Relaxed structures from a DFT study of Zr in place of Hf at the 180° domain wall on (010) in polar orthorhombic (Pca21) Hf0.5Zr0.5O2

They can include metastable forms and reference structures, such as a clean host or a free molecule. Learned potentials proposed many of the starting structures, and made any amorphous part.

The defect with the wall at one place (Hf35O144Zr37), relaxed in r2SCAN+rVV10:
216
Lattice="5.0963 5.1984 0 -5.0963 5.1984 0 -0.0008 0.0003 45.0841" pbc="T T T"
O 1.221 3.753 -0.003
O -1.306 4.038 0.014
O 3.79 4.038 0.014
O -3.874 6.262 0.021
O 1.222 6.262 0.022
O 1.221 8.951 -0.002
Hf 0.004 2.53 1.201
Zr -2.506 5.284 1.223
Zr 2.59 5.285 1.223
Hf 0.004 7.728 1.201
O 1.749 1.93 2.213
O 1.749 7.128 2.213
O -0.795 5.994 2.251
O 4.301 5.994 2.251
O -0.894 3.43 2.775
O -3.443 4.494 2.824
O 1.653 4.494 2.824
O -0.894 8.629 2.775
Zr -2.619 2.768 3.857
Zr 2.477 2.768 3.857
Hf -0.073 5.075 3.874
Hf -0.073 10.274 3.875
O -1.319 1.425 4.844
O -3.883 6.423 4.841
O 1.213 6.423 4.841
O -1.319 6.624 4.845
O 1.215 3.834 5.221
O -1.316 4.012 5.219
O 3.78 4.012 5.219
O 1.215 9.033 5.221
Hf -0.056 2.462 6.193
Zr -2.603 5.38 6.199
Zr 2.494 5.38 6.199
Hf -0.056 7.661 6.193
O 1.786 1.962 7.16
O -0.751 5.928 7.185
O 4.345 5.928 7.185
O 1.786 7.16 7.159
O -0.761 3.33 7.876
O -3.32 4.559 7.903
O 1.777 4.56 7.903
O -0.761 8.529 7.876
Zr -2.615 2.786 8.865
Zr 2.481 2.786 8.865
Hf -0.067 5.056 8.873
Hf -0.068 10.254 8.873
O 1.204 1.248 9.818
O -1.329 1.398 9.821
O 1.204 6.447 9.818
O -1.329 6.596 9.821
O 1.204 3.848 10.235
O -1.328 3.996 10.233
O 3.768 3.996 10.233
O 1.204 9.047 10.235
Hf -0.067 2.455 11.179
Zr -2.614 5.386 11.187
Zr 2.482 5.386 11.187
Hf -0.067 7.653 11.179
O 1.787 1.965 12.143
O 1.787 7.164 12.143
O -0.75 5.921 12.169
O 4.347 5.921 12.169
O -0.75 3.321 12.874
O -3.309 4.565 12.9
O 1.787 4.565 12.9
O -0.749 8.52 12.874
Zr -2.615 2.786 13.855
Zr 2.481 2.786 13.855
Hf -0.067 5.053 13.862
Hf -0.067 10.252 13.862
O 1.202 1.248 14.807
O -1.33 1.396 14.809
O 1.202 6.447 14.808
O -1.33 6.594 14.81
O 1.203 3.846 15.224
O -1.33 3.997 15.222
O 3.767 3.996 15.222
O 1.203 9.045 15.225
Hf -0.07 2.455 16.168
Zr -2.617 5.383 16.176
Zr 2.479 5.383 16.176
Hf -0.069 7.654 16.168
O 1.774 1.958 17.14
O 1.774 7.157 17.139
O -0.764 5.929 17.167
O 4.334 5.927 17.165
O -0.755 3.326 17.857
O -3.312 4.56 17.884
O 1.783 4.559 17.883
O -0.753 8.525 17.857
Zr -2.606 2.778 18.842
Zr 2.492 2.778 18.841
Hf -0.059 5.058 18.847
Hf -0.059 10.259 18.849
O -1.32 1.411 19.821
O -3.884 6.431 19.827
O 1.21 6.43 19.819
O -1.321 6.608 19.825
O 1.21 3.816 20.2
O -1.322 4.023 20.198
O 3.773 4.024 20.195
O 1.21 9.018 20.202
Hf -0.079 2.474 21.168
Zr -2.622 5.364 21.184
Zr 2.467 5.363 21.183
Hf -0.077 7.671 21.169
O 1.619 1.864 22.248
O 1.633 7.078 22.228
O -0.91 6.03 22.273
O 4.172 6.035 22.267
O -0.798 3.392 22.792
O -3.34 4.505 22.825
O 1.738 4.513 22.821
O -0.812 8.592 22.78
Zr -2.505 2.679 23.821
Zr 2.594 2.683 23.821
Hf 0.007 5.129 23.841
Zr 0.015 10.344 23.837
O -1.309 1.446 25.047
O 1.229 3.665 25.023
O 1.225 6.349 25.044
O -1.301 6.639 25.031
O 1.235 8.858 25.031
O -1.303 4.128 25.056
O 3.792 4.128 25.054
O -3.866 6.358 25.071
Hf -0.083 2.667 26.242
Hf -0.087 7.863 26.237
Zr -2.668 5.102 26.264
Zr 2.427 5.109 26.258
O -1.834 8.463 27.248
O -1.829 3.266 27.255
O 0.713 4.403 27.287
O 0.711 9.6 27.289
O 0.804 1.77 27.823
O 0.81 6.964 27.813
O -1.737 5.901 27.863
O 3.356 5.897 27.865
Hf -0.011 0.119 28.914
Hf -0.011 5.318 28.913
Zr -2.561 7.626 28.896
Zr 2.536 7.624 28.897
O 1.235 3.769 29.883
O -1.297 3.969 29.88
O 3.799 3.969 29.88
O 1.235 8.967 29.883
O -1.299 1.359 30.262
O -3.864 6.381 30.26
O 1.232 6.38 30.258
O -1.299 6.558 30.26
Hf -0.029 2.731 31.232
Zr -2.578 5.012 31.238
Zr 2.518 5.012 31.238
Hf -0.029 7.93 31.232
O -1.87 3.232 32.2
O 0.667 4.463 32.225
O -1.87 8.431 32.199
O 0.667 9.662 32.225
O 0.675 1.862 32.915
O -1.862 5.832 32.941
O 3.234 5.832 32.941
O 0.675 7.06 32.915
Hf -0.02 0.136 33.912
Hf -0.02 5.334 33.912
Zr -2.569 7.606 33.904
Zr 2.527 7.606 33.904
O 1.241 3.792 34.862
O -1.292 3.945 34.861
O 3.804 3.945 34.861
O 1.241 8.991 34.862
O -1.292 1.346 35.273
O -3.856 6.391 35.271
O 1.24 6.391 35.271
O -1.292 6.545 35.273
Hf -0.02 2.735 36.22
Zr -2.569 5.006 36.228
Zr 2.527 5.006 36.228
Hf -0.02 7.933 36.22
O -1.863 3.232 37.192
O 0.675 4.46 37.218
O -1.863 8.431 37.193
O 0.675 9.658 37.219
O 0.665 1.863 37.908
O -1.872 5.83 37.934
O 3.224 5.83 37.934
O 0.665 7.061 37.908
Hf -0.032 0.13 38.9
Hf -0.032 5.328 38.9
Zr -2.581 7.61 38.893
Zr 2.515 7.61 38.893
O 1.229 3.779 39.875
O -1.302 3.957 39.873
O 3.794 3.957 39.873
O 1.229 8.977 39.876
O -3.865 6.365 40.249
O 1.231 6.365 40.249
O -1.301 1.369 40.253
O -1.301 6.567 40.253
Hf -0.014 2.715 41.219
Zr -2.564 5.023 41.236
Zr 2.532 5.023 41.236
Hf -0.014 7.914 41.219
O -1.736 3.3 42.273
O 0.811 4.358 42.322
O -1.736 8.498 42.273
O 0.811 9.556 42.322
O 0.71 1.795 42.841
O 0.71 6.994 42.841
O -1.835 5.863 42.88
O 3.261 5.863 42.88
Zr 2.417 2.508 43.87
Hf -0.092 5.261 43.892
Hf 5.004 5.261 43.892
Zr 2.417 7.706 43.869
O -1.312 1.53 45.072
O -1.311 6.728 45.072

The defect with the wall at one place (Hf35O144Zr37), relaxed in r2SCAN+rVV10:
216
Lattice="5.0963 5.1984 0 -5.0963 5.1984 0 -0.0008 0.0003 45.0841" pbc="T T T"
O 1.22 3.751 -0.003
O -1.307 4.038 0.015
O 3.789 4.038 0.014
O -3.875 6.261 0.021
O 1.222 6.261 0.022
O 1.22 8.95 -0.003
Hf 0.003 2.53 1.201
Zr -2.506 5.284 1.223
Zr 2.59 5.284 1.224
Hf 0.003 7.728 1.201
O 1.748 1.93 2.213
O 1.748 7.128 2.213
O -0.796 5.995 2.252
O 4.3 5.995 2.251
O -0.895 3.432 2.775
O -3.445 4.494 2.823
O 1.652 4.494 2.824
O -0.895 8.63 2.775
Zr -2.62 2.769 3.857
Zr 2.476 2.769 3.857
Hf -0.073 5.076 3.875
Hf -0.073 10.275 3.875
O -1.319 1.427 4.844
O -3.883 6.424 4.841
O 1.213 6.425 4.841
O -1.319 6.625 4.844
O 1.214 3.836 5.221
O -1.317 4.013 5.219
O 3.779 4.013 5.219
O 1.214 9.035 5.221
Hf -0.056 2.464 6.193
Zr -2.603 5.382 6.199
Zr 2.493 5.382 6.199
Hf -0.056 7.662 6.193
O 1.785 1.964 7.159
O -0.751 5.929 7.185
O 4.345 5.93 7.185
O 1.786 7.162 7.159
O -0.761 3.333 7.876
O -3.32 4.561 7.902
O 1.777 4.562 7.902
O -0.761 8.531 7.876
Zr -2.615 2.788 8.865
Zr 2.481 2.788 8.865
Hf -0.068 5.058 8.873
Hf -0.067 10.257 8.873
O 1.204 1.251 9.818
O -1.329 1.401 9.82
O 1.204 6.45 9.818
O -1.329 6.599 9.82
O 1.204 3.852 10.235
O -1.328 3.999 10.232
O 3.768 3.999 10.233
O 1.204 9.05 10.235
Hf -0.066 2.458 11.179
Zr -2.614 5.389 11.187
Zr 2.483 5.389 11.187
Hf -0.066 7.656 11.179
O 1.789 1.97 12.141
O 1.789 7.168 12.142
O -0.748 5.924 12.167
O 4.349 5.924 12.167
O -0.748 3.324 12.874
O -3.308 4.569 12.9
O 1.788 4.569 12.9
O -0.748 8.523 12.875
Zr -2.615 2.791 13.855
Zr 2.481 2.791 13.855
Hf -0.068 5.057 13.862
Hf -0.067 10.255 13.862
O 1.202 1.255 14.804
O -1.33 1.399 14.807
O 1.202 6.453 14.805
O -1.33 6.597 14.807
O 1.202 3.854 15.225
O -1.33 3.998 15.223
O 3.766 3.998 15.223
O 1.202 9.052 15.225
Hf -0.068 2.458 16.167
Zr -2.616 5.39 16.174
Zr 2.481 5.39 16.174
Hf -0.068 7.657 16.167
O 1.788 1.971 17.129
O 1.788 7.169 17.129
O -0.749 5.925 17.155
O 4.348 5.924 17.155
O -0.748 3.325 17.862
O -3.308 4.571 17.889
O 1.788 4.57 17.888
O -0.747 8.523 17.863
Zr -2.616 2.791 18.842
Zr 2.482 2.791 18.842
Hf -0.068 5.057 18.848
Hf -0.068 10.256 18.851
O 1.202 1.255 19.796
O -1.331 1.4 19.794
O 1.201 6.452 19.793
O -1.331 6.598 19.798
O 1.202 3.851 20.212
O -1.33 4 20.21
O 3.765 4 20.21
O 1.202 9.051 20.214
Hf -0.07 2.461 21.154
Zr -2.615 5.389 21.163
Zr 2.475 5.388 21.163
Hf -0.068 7.656 21.156
O 1.768 1.956 22.135
O 4.327 5.931 22.144
O 1.775 7.159 22.129
O -0.759 5.927 22.151
O -0.744 3.324 22.85
O -0.757 8.521 22.843
O -3.295 4.557 22.872
O 1.789 4.561 22.873
Zr -2.602 2.783 23.835
Zr 2.493 2.782 23.835
Hf -0.055 5.064 23.839
Zr -0.059 10.269 23.835
O -1.32 1.423 24.827
O -3.875 6.44 24.825
O 1.216 6.434 24.813
O -1.314 6.612 24.813
O 1.213 3.827 25.193
O -1.316 4.029 25.188
O 3.774 4.022 25.194
O 1.22 9.019 25.199
Hf -0.07 2.481 26.164
Zr -2.616 5.367 26.181
Zr 2.477 5.37 26.18
Hf -0.072 7.676 26.16
O 1.649 1.892 27.221
O 1.648 7.09 27.217
O -0.896 6.034 27.262
O 4.198 6.035 27.266
O -0.799 3.401 27.783
O -3.348 4.528 27.823
O 1.747 4.528 27.822
O -0.796 8.597 27.783
Zr -2.504 2.685 28.813
Zr 2.592 2.686 28.813
Hf 0.005 5.131 28.836
Hf 0.006 10.329 28.836
O -1.306 1.44 30.024
O 1.224 3.663 30.015
O -1.308 4.128 30.05
O 3.789 4.129 30.05
O -3.874 6.351 30.043
O 1.222 6.351 30.041
O -1.305 6.638 30.022
O 1.225 8.86 30.016
Hf -0.089 2.66 31.229
Hf -0.089 7.859 31.228
Zr -2.676 5.105 31.252
Zr 2.42 5.106 31.252
O -1.831 3.262 32.243
O -1.831 8.461 32.243
O 0.714 4.391 32.282
O 0.713 9.59 32.282
O 0.811 1.757 32.8
O -1.736 5.897 32.849
O 3.36 5.897 32.849
O 0.811 6.955 32.8
Hf -0.015 0.113 33.902
Hf -0.015 5.311 33.902
Zr -2.564 7.621 33.884
Zr 2.532 7.621 33.884
O 1.231 3.761 34.875
O -1.301 3.967 34.872
O 3.795 3.967 34.872
O 1.231 8.96 34.875
O -1.302 1.358 35.247
O -3.868 6.373 35.245
O 1.228 6.373 35.245
O -1.302 6.556 35.247
Hf -0.031 2.724 36.222
Zr -2.58 5.01 36.229
Zr 2.516 5.01 36.229
Hf -0.031 7.922 36.222
O -1.859 3.236 37.199
O 0.679 4.45 37.225
O -1.859 8.434 37.199
O 0.679 9.648 37.225
O 0.678 1.85 37.897
O -1.859 5.835 37.923
O 3.237 5.835 37.923
O 0.678 7.049 37.897
Hf -0.032 0.124 38.899
Hf -0.032 5.323 38.899
Zr -2.581 7.609 38.892
Zr 2.515 7.609 38.892
O 1.227 3.773 39.877
O -1.304 3.957 39.875
O 3.793 3.957 39.875
O 1.227 8.972 39.877
O -1.303 1.368 40.249
O -3.867 6.36 40.246
O 1.229 6.36 40.246
O -1.303 6.566 40.25
Hf -0.016 2.712 41.219
Zr -2.566 5.022 41.237
Zr 2.53 5.022 41.237
Hf -0.016 7.91 41.219
O -1.736 3.298 42.273
O 0.811 4.354 42.323
O -1.736 8.497 42.274
O 0.811 9.552 42.323
O 0.712 1.791 42.839
O 0.712 6.989 42.839
O -1.833 5.861 42.878
O 3.263 5.862 42.878
Zr 2.417 2.506 43.87
Hf -0.092 5.259 43.893
Hf 5.004 5.259 43.892
Zr 2.417 7.705 43.869
O -1.311 1.529 45.071
O -1.311 6.727 45.071
